DFT results

Calculations on Fe on Si's site in 3C-SiC (space group F-43m) (charge -1, 5 unpaired electrons) with DFT-r2SCAN yield a Fe–C interatomic distance (4 closest C neighbours) of 2.00 Å and a stretching force constant between iron and each of its 4 nearest carbon atoms of 8.4 eV/Å².
With DFT-r2SCAN, we obtain for a Fe interstitial defect in cubic diamond (C) (charge -2) a nearest-neighbor Fe–C distance of 1.68 Å, a Fe–C stretching force constant for the nearest C atom of 36.9 eV/Å², a distance from Fe to each of its 2nd to 3rd closest C neighbors of 1.79 Å, a k<sub>stretch</sub>(Fe–C) for the 2nd–3rd closest C atoms to Fe of 22.1 eV/Å², a d(Fe–C) for the 4th nearest C atom of 1.80 Å and a Fe–C stretching force constant for the 4th nearest C atom of 20.9 eV/Å².